Fe3CoPtNi(010) surface (No. 38), film thickness 3.7 Å / PBE / work function 4.73 eV
Ti3Co3GeSi2 (No. 157) / PBEsol / density of states within about 0.4 eV of the Fermi level 0.730 states/eV per atom
epsilon-GaSe, point defect v_Se⁰ (site 1 of 2), 32-site supercell / PBE+D3(BJ) / mean outward shift of the defect site's first shell of neighbours -0.206 Å / largest shift of a host atom 0.211 Å
B4PN3 (No. 215) / PET-OMAD-S (machine-learned potential) / volume 7.3 Å³/atom
RuCuAl4(11-20) surface (No. 166), film thickness 8.2 Å / r2SCAN / density of states within about 0.2 eV of the Fermi level 0.442 states/eV per atom
TaTi3Si4 (No. 47), point defect v_Ta⁰, supercell size: 32 atoms, reference: pure elements / r2SCAN / formation energy 1.28 eV
Pt3Hg (Pm-3m), (111) surface, 6.9 Å film / r2SCAN+rVV10 (remark: doubtful: it includes the strain energy of another functional's geometry) / surface energy 1.48 J/m2
wurtzite BP (P63mc), (10-10) surface, 8.3 Å film / AM05 / electron affinity 4.30 eV